Computed values

NaFe2Mo3O12 [P-1] / derived from displacements and Berry phases for the dielectric response (r2SCAN+U) / mean polar phonon frequency 120 cm⁻¹
CdZnSn2Sb4 [I-4] / DFT-r2SCAN / formation energy per atom -0.10 eV atom⁻¹
AsSe2 [P21], temperature: 600, bands: hse06, carriers: electrons, doping: 19 / strained cells' stresses (r2SCAN+rVV10) / AMSET input longitudinal modulus 33 GPa
MgTi2O4 [I4_1/a] / r2SCAN+U / magnetization M 0.00 μ_B/atom
Ba2AgInO4 [P4/mbm] / DFT-r2SCAN / average volume per atom 18.6 Å3/atom
Hf3SnO8 [Immm] / DFT-HSE06 / calculated band-gap energy 4.52 eV
SnIrSe [P2_1/c] / G0W0 with spin-orbit coupling / calculated band-gap energy 0.84 eV
Ta2Si [Pnma] / r2SCAN+rVV10, for the best-conducting or the mean polarisation (remark: above a zero of ε1 at 1.65 eV that is too damped to count) / lowest plasmon resonance energy (max-conductivity or avg. polarization) 21.18 eV
Sr4Cu3Mn2O4S4 [Ibam] / DFT-r2SCAN / shear modulus 56 GPa / modulus of elasticity 139 GPa
Mo3Al2GeSi3 [I4mm] / r2SCAN+rVV10 / hyperbolic bandwidth 0.00 eV / C* 4 / CIELAB lightness 70 / a* (CIE 1976 L*a*b*) 2 / CIE b* -3 / minimum plasma frequency over polarization directions 2.20 eV
CaB2C6 [Cmmm] / r2SCAN+rVV10 / mass density 2.16 g/cm³ / energy above the convex hull of competing phases 32 meV atom⁻¹ / cohesion energy 7.00 eV atom⁻¹ / total density of states (TDOS) at E_F 0.00 per eV per atom
W2Ir2PtB5 [Imm2] / DFT-r2SCAN / shear modulus 163 GPa / modulus of elasticity 416 GPa
MgB2C2 [Pnnm] / AMSET (on r2SCAN's bands) / μ_n (photodiode) 156.0 cm²/Vs / photodiode hole mobility μ_h 112.3 cm²/Vs
ZnSnAsP [I2_12_12_1] / phonons at Γ and the response to a field (r2SCAN) / relative permittivity ε_r (static, AMSET input) 14.2 / polar phonon effective energy ħω_eff 35 meV
X2-Y2SiO5 [C2/c] / r2SCAN+rVV10 / magnetization M 0.00 μ_B/atom
Sr12Al14O33 [I-4] / DFT-HSE06 / calculated smallest direct band-gap energy E_g,dir 2.84 eV / calculated fundamental gap including spin–orbit effects 2.83 eV